Computed values

We ran HSE06 on r²SCAN geometries on a Zn atom (neighbours O at 1.89, 1.94 and 2.02 Å; nearest metal In at 3.04 Å; 1.84 Å from the defect) at an O vacancy (charge +1; the missing O was bonded to 2 In and 2 Zn; nearest metals Zn at 1.8 Å, In at 2.2 Å, In at 2.5 Å, Zn at 2.6 Å and Ga at 3.3 Å) in amorphous 1:1:2 indium-gallium-zinc oxide (remark: a learned potential made the glass; this form is never the stable one in HSE06) and found that its integrated s spin density within the atom's PAW sphere is 0.031 electrons, its p contribution to the atom's net spin in its projector augmented-wave (PAW) sphere is 0.035 electrons and its d-orbital spin population in the atom's PAW sphere is 0.012 electrons.
When a Zn atom (neighbours O at 1.94, 1.98 and 2.06 Å; H at 1.72 and 1.74 Å; nearest metal Zn at 2.71 Å; 1.72 Å from the defect) at an O vacancy holding two H (charge +1; as two H on metals; the missing O was bonded to 1 Ga and 3 Zn; nearest metals Zn at 1.8 Å, Zn at 1.9 Å, Zn at 2.6 Å, Ga at 3.1 Å and In at 3.4 Å) in amorphous InGaZnO4 (a-InGaZnO4) is calculated with LAK on r²SCAN geometries (remark: a learned potential made the glass; the structure isn't a minimum in HSE06; this form is never the stable one in HSE06), the integrated s spin density within the atom's PAW sphere is -0.012 electrons, the p contribution to the atom's net spin in its projector augmented-wave (PAW) sphere is -0.004 electrons and the d-orbital spin population in the atom's PAW sphere is 0.080 electrons.
When a Ga atom (neighbours O at 1.80, 1.83, 1.84 and 1.90 Å; nearest metal Zn at 2.77 Å; 3.07 Å from the defect) at an O vacancy (charge +1; the missing O was bonded to 1 Ga and 3 Zn; nearest metals Zn at 2.1 Å, Zn at 2.2 Å, Zn at 2.5 Å, Ga at 2.5 Å and Ga at 3.1 Å) in amorphous 1:3:6 indium-gallium-zinc oxide is calculated with r2SCAN (remark: a learned potential made the glass; this form is never the stable one in HSE06), the integrated s spin density within the atom's PAW sphere is 0.002 electrons, the p contribution to the atom's net spin in its projector augmented-wave (PAW) sphere is 0.005 electrons and the d-orbital spin population in the atom's PAW sphere is 0.003 electrons.
We ran HSE06 on r²SCAN geometries on an O atom (neighbours Ga at 1.83 Å (which has 3 O), Ga at 1.88 Å (4 O), Zn at 2.09 Å (4 O); 2.86 Å from the defect) at an O vacancy (charge +1; the missing O was bonded to 1 Ga and 2 Zn; nearest metals Ga at 1.7 Å, Zn at 1.9 Å, Zn at 2.8 Å, Ga at 3.3 Å and Zn at 3.4 Å) in amorphous In-Ga-Zn oxide (In:Ga:Zn = 1:1:4) (remark: a learned potential made the glass; this form is never the stable one in HSE06) and found that its integrated s spin density within the atom's PAW sphere is 0.005 electrons and its p contribution to the atom's net spin in its projector augmented-wave (PAW) sphere is 0.084 electrons.
We ran r2SCAN on a Zn atom (neighbours O at 1.98, 2.01, 2.06 and 2.11 Å; nearest metal In at 2.97 Å; 2.02 Å from the defect) at an O vacancy (charge +1; the missing O was bonded to 2 Ga and 1 Zn; nearest metals Ga at 1.7 Å, Zn at 2.0 Å, Ga at 2.3 Å, Zn at 3.0 Å and In at 3.1 Å) in amorphous In-Ga-Zn oxide (In:Ga:Zn = 2:1:2) (remark: a learned potential made the glass; it may ionize in a larger cell; this form is never the stable one in HSE06) and found that its integrated s spin density within the atom's PAW sphere is 0.005 electrons, its p contribution to the atom's net spin in its projector augmented-wave (PAW) sphere is 0.009 electrons and its d-orbital spin population in the atom's PAW sphere is 0.011 electrons.
We ran LAK on r²SCAN geometries on an In atom (neighbours O at 2.02, 2.11, 2.12 and 2.18 Å; nearest metal Ga at 3.12 Å; 2.41 Å from the defect) at an O vacancy (charge +1; the missing O was bonded to 3 In; nearest metals In at 2.1 Å, In at 2.3 Å, In at 2.4 Å, In at 2.8 Å and Ga at 3.7 Å) in amorphous In-Ga-O with In:Ga = 3:1 (remark: a learned potential made the glass; it may ionize in a larger cell; this form is never the stable one in HSE06) and found that its integrated s spin density within the atom's PAW sphere is 0.012 electrons, its p contribution to the atom's net spin in its projector augmented-wave (PAW) sphere is 0.006 electrons and its d-orbital spin population in the atom's PAW sphere is 0.004 electrons.
We ran LAK on r²SCAN geometries on an O atom (neighbours Ga at 1.89 Å (which has 4 O), Zn at 2.06 Å (4 O), In at 2.13 Å (6 O), Zn at 2.28 Å (5 O); 2.31 Å from the defect) at interstitial H (charge 0; as H on metal; nearest metals Zn at 1.7 Å, Ga at 2.3 Å, Ga at 2.6 Å, Ga at 2.9 Å and Ga at 3.0 Å) in amorphous In-Ga-Zn oxide (In:Ga:Zn = 1:2:1) (remark: a learned potential made the glass; this form is never the stable one in HSE06) and found that its integrated s spin density within the atom's PAW sphere is 0.007 electrons and its p contribution to the atom's net spin in its projector augmented-wave (PAW) sphere is 0.101 electrons.
When an In atom (neighbours O at 2.06, 2.12, 2.16, 2.18 and 2.24 Å; nearest metal Zn at 2.92 Å; 4.49 Å from the defect) at interstitial H (charge 0; as a hydroxyl; nearest metals Ga at 2.1 Å, Ga at 2.4 Å, Zn at 2.4 Å, Ga at 2.6 Å and Ga at 3.3 Å) in amorphous 1:4:1 indium-gallium-zinc oxide is calculated with r2SCAN (remark: a learned potential made the glass; it may ionize in a larger cell; this form is never the stable one in HSE06), the integrated s spin density within the atom's PAW sphere is 0.002 electrons, the p contribution to the atom's net spin in its projector augmented-wave (PAW) sphere is 0.000 electrons and the d-orbital spin population in the atom's PAW sphere is 0.000 electrons.
We ran r2SCAN on a Ga atom (neighbours O at 1.89, 1.89, 1.99, 2.04 and 2.06 Å; nearest metal Ga at 2.82 Å; 2.1 Å from the defect) at an O vacancy holding one H (charge 0; as H on metal; the missing O was bonded to 2 Ga and 2 Zn; nearest metals Ga at 1.9 Å, Zn at 2.1 Å, Ga at 2.1 Å, Zn at 3.2 Å and Ga at 3.2 Å) in amorphous Ga-Zn-O with Ga:Zn = 2:1 (remark: a learned potential made the glass; this form is never the stable one in HSE06) and found that its integrated s spin density within the atom's PAW sphere is 0.004 electrons, its p contribution to the atom's net spin in its projector augmented-wave (PAW) sphere is 0.004 electrons and its d-orbital spin population in the atom's PAW sphere is 0.002 electrons.
We ran r2SCAN on an In atom (neighbours O at 2.09, 2.13, 2.14, 2.16 and 2.22 Å; nearest metal Zn at 2.96 Å; 4.01 Å from the defect) at interstitial H (charge 0; as H on metal; nearest metals Zn at 1.7 Å, Zn at 2.0 Å, Zn at 2.2 Å, Zn at 2.7 Å and Zn at 2.8 Å) in amorphous In-Zn-O with In:Zn = 1:3 (remark: a learned potential made the glass; the structure isn't a minimum in HSE06; this form is never the stable one in HSE06) and found that its integrated s spin density within the atom's PAW sphere is -0.001 electrons, its p contribution to the atom's net spin in its projector augmented-wave (PAW) sphere is 0.000 electrons and its d-orbital spin population in the atom's PAW sphere is 0.002 electrons.
We ran LAK on r²SCAN geometries on an O atom (neighbours Ga at 1.87 Å (which has 4 O), Ga at 1.90 Å (3 O), Zn at 2.05 Å (4 O), Zn at 2.23 Å (5 O); 3.41 Å from the defect) at an O vacancy (charge +1; the missing O was bonded to 3 Ga; nearest metals Ga at 2.0 Å, Ga at 2.4 Å, Ga at 2.5 Å, Ga at 3.1 Å and Zn at 3.5 Å) in amorphous Ga-Zn-O with Ga:Zn = 5:1 (remark: a learned potential made the glass; this form is never the stable one in HSE06) and found that its integrated s spin density within the atom's PAW sphere is 0.009 electrons and its p contribution to the atom's net spin in its projector augmented-wave (PAW) sphere is 0.054 electrons.
We ran r2SCAN on a Ga atom (neighbours O at 1.82, 1.84, 1.88 and 1.93 Å; nearest metal Zn at 3.03 Å; 4.77 Å from the defect) at an O vacancy (charge +1; the missing O was bonded to 2 Ga and 1 Zn; nearest metals Ga at 1.8 Å, Ga at 2.0 Å, Zn at 2.6 Å, Zn at 3.0 Å and Zn at 3.4 Å) in amorphous Ga-Zn-O with Ga:Zn = 1:5 (remark: a learned potential made the glass; this form is never the stable one in HSE06) and found that its integrated s spin density within the atom's PAW sphere is 0.003 electrons, its p contribution to the atom's net spin in its projector augmented-wave (PAW) sphere is 0.004 electrons and its d-orbital spin population in the atom's PAW sphere is 0.001 electrons.